adsorbed TMA on clean nickel (100), adsorbed as the whole molecule, 1.04 per square nanometre
functional: r2SCAN+rVV10
remark: at best metastable, as a reacted form is lower in r2SCAN+rVV10
shortest adsorbate–surface Al–Ni distance: 2.30 angstrom
shortest adsorbate–surface C–Ni distance: 2.05 angstrom
largest Al-C bond length change upon adsorption: 0.220 angstrom
largest C-H bond length change upon adsorption: 0.028 angstrom

Al(N(CH3)2)2(ads) on NiAl(110) terminated by a mixed Al/Ni layer
functional: rev-vdW-DF2
shortest Al-Ni distance (adsorbate Al, surface Ni): 2.38 angstrom
shortest Al(adsorbate)–Al(surface) bond length: 2.64 angstrom
shortest N-Al distance (adsorbate N, surface Al): 2.23 angstrom
Al–N bond length in the adsorbate: 1.90 angstrom
C–N bond length in the adsorbate: 1.47 angstrom